Computed values

compound & space group & system & theory & remark & surface energy σ [J m⁻²] \\
\hline
Hf4TiN5 & I4/m & (100) surface, 14.1 Å film & PET-OMAD-S (machine-learned potential) & - & 2.0 \\
PdNi4S8 & #216 & (001) surface, 14.2 Å slab & HSE06 & doubtful: it includes the strain energy of another functional's geometry & 0.4 \\
TiGeO4 & #119 & (100) surface, 7.4 Å slab & LDA & doubtful: it includes the strain energy of another functional's geometry & 1.0 \\
half-Heusler TiNiSb & - & (110) surface, 10.4 Å slab & r2SCAN & - & 1.2 \\
Ag3Al & #15 & (001) surface, 9.4 Å slab & r2SCAN+D3(BJ) & - & 1.2 \\
Pt5P2 & C2/c & (001) surface, 11.0 Å film & r2SCAN & - & 1.6 \\
Dy2Pd2Cd & #127 & (100) surface, 3.8 Å slab & PBEsol & - & 1.2 \\
CaLa2Zn & #71 & (001) surface, 12.3 Å slab & PET-OMAD-S (machine-learned potential) & - & 1.1 \\
PtNiO2 & #166 & (11-20) surface, 4.3 Å slab & PBEsol & not the ground state & 1.4 \\
Ti4NbGa3 & #139 & (100) surface, 10.9 Å slab & PBEsol & - & 2.0 \\
Ge4S2SeTe & R3m & (11-20) surface, 9.8 Å film & PET-OMat-S (machine-learned potential) & - & 0.3 \\
YP5 & #11 & (001) surface, 15.5 Å slab & PET-OMat-S+D3(BJ) (machine-learned potential) & - & 1.6 \\
V3Mo & #63 & (010) surface, 8.4 Å slab & r2SCAN+SOC & - & 2.7 \\
Sc2PBi & #160 & (11-20) surface, 7.4 Å slab & PET-OMAD-S (machine-learned potential) & - & 1.2 \\
ScZr4In & #65 & (010) surface, 14.1 Å slab & r2SCAN & - & 2.0 \\
Y3PSb2 & #139 & (100) surface, 8.4 Å slab & r2SCAN+rVV10+SOC & doubtful: it includes the strain energy of another functional's geometry & 1.3 \\
Pd4Au4Ag & #139 & (100) surface, 16.9 Å slab & PET-MAD-S 1.6 (machine-learned potential) & - & 1.4 \\
Ni2AuSn & #139 & (101) surface, 4.4 Å slab & r2SCAN & - & 1.0 \\
La3Ni4Ga2 & #12 & (010) surface, 4.2 Å slab & PBEsol & - & 1.2 \\
Sc3PdAl3Si2 & #189 & (10-10) surface, 22.8 Å slab & WC & doubtful: it includes the strain energy of another functional's geometry & 1.6 \\
InSiO3 & #162 & (11-20) surface, 7.1 Å slab & HISS & doubtful: it includes the strain energy of another functional's geometry & 1.1 \\
Ba2GeNAs & #11 & (010) surface, 10.4 Å slab & HSE06 & - & 0.4 \\
Au2AgAl & #123 & (110) surface, 8.7 Å slab & HISS & doubtful: it includes the strain energy of another functional's geometry & 1.0 \\
ZrTiC & #12 & (110) surface, 12.2 Å slab & PBEsol & - & 2.7 \\